First-principles data

Ni3Pt5Si4 (No. 121) / PET-OMat-S (machine-learned potential) / E_f: -0.62 eV per atom
IrRh2CoAl4 (R-3m) / DFT-PBEsol / E_f: -0.92 eV per atom
SrGaSb (No. 62) / PET-OMAD-S (machine-learned potential) / E_f: -0.69 eV per atom
Mg8Pt4Pd2ZnIn (No. 10) / DFT-r2SCAN / E_f: -0.69 eV per atom
SnSb3Te6 (No. 8), free-standing 2D crystal, 1-layer / rVV10 / E_f: -0.04 eV per atom
BeCuGaSe3 (No. 8) / DFT-r2SCAN / E_f: -0.67 eV per atom
SrCa3Zn2 (No. 123) / DFT-HSE06 (remark: doubtful: it includes the strain energy of another functional's geometry) / E_f: -0.11 eV per atom
wurtzite-stannite Ag2ZnGeS4 / r²SCAN+SOC (remark: doubtful: it includes the strain energy of another functional's geometry) / E_f: -0.49 eV per atom; vs measured: Ag2ZnGeS4 (phase not stated): formation enthalpy = -449.2 kJ/mol (298 K)
Sn3SiGe2N8 (No. 8) / SevenNet-l3i5+D3(BJ) (machine-learned potential) / E_f: -0.14 eV per atom
LaMnRuP2 (I-4m2) / MACE-MPA-0 (machine-learned potential) (remark: doubtful: it relaxed to a cell whose proportions differ from the given one's by over 8%) / E_f: -0.99 eV per atom
hexagonal Laves phase TaV2 / MACE-MPA-0 (machine-learned potential) / E_f: -0.11 eV per atom
TiCr5Si2 (P-4m2) / MACE-MPA-0 (machine-learned potential) / E_f: -0.38 eV per atom
TaW2Mo5 (No. 131) / LAK (remark: doubtful: it includes the strain energy of another functional's geometry) / E_f: -0.05 eV per atom
Ge2Sn2SeSTe2 (No. 6) / PET-OMAD-S (machine-learned potential) / E_f: -0.26 eV per atom
Ca3Nb3Ir6AlZn2 (No. 22) / PBEsol+SOC / E_f: -0.41 eV per atom
W2MoSe3STe2 (No. 8) / rev-vdW-DF2 / E_f: -0.48 eV per atom
Pd3Au2SnAs2 (No. 8) / DFT-HSE06 / E_f: -0.28 eV per atom
Ba2InGaO5 (No. 46) / DFT-r2SCAN (remark: doubtful: it includes the strain energy of another functional's geometry) / E_f: -2.50 eV per atom
AtBr2Cl (No. 36) / PET-MAD-S 1.6+D3(BJ) (machine-learned potential) / E_f: -0.41 eV per atom
V5Ru (No. 65) / AM05 (remark: doubtful: it includes the strain energy of another functional's geometry) / E_f: -0.20 eV per atom
GeSeTe (Pmm2) / r²SCAN+D3(BJ) / E_f: -0.10 eV per atom
Na2PSe3 (Cmce) / DFT-r2SCAN / E_f: -0.86 eV per atom
LaYGeSe (No. 160) / PET-MAD-S 1.6 (machine-learned potential) / E_f: -1.65 eV per atom
GaGeSe (No. 166) / DFT (LDA) / E_f: -0.37 eV per atom
Mn3CoSe4 (No. 215) / WC (remark: not the ground state; doubtful: it includes the strain energy of another functional's geometry) / E_f: -0.21 eV per atom
CSi2Ge (No. 31) / BEEF-vdW / E_f: 0.26 eV per atom
Sc4FeGa (C2/c) / DFT-r2SCAN / E_f: -0.22 eV per atom
Ba2BiSbO6 (C2/m) / DFT-r2SCAN / E_f: -2.29 eV per atom
GaAlN2 (No. 8) / SevenNet-l3i5 (machine-learned potential) / E_f: -0.98 eV per atom
Fe7Ir (No. 139) / DFT-HSE06 (remark: doubtful: it includes the strain energy of another functional's geometry) / E_f: -0.14 eV per atom
YAgCu (No. 107) / PET-OMAD-S (machine-learned potential) / E_f: -0.22 eV per atom
Rh2NiZn3 (No. 164) / MACE-MPA-0 (machine-learned potential) / E_f: -0.36 eV per atom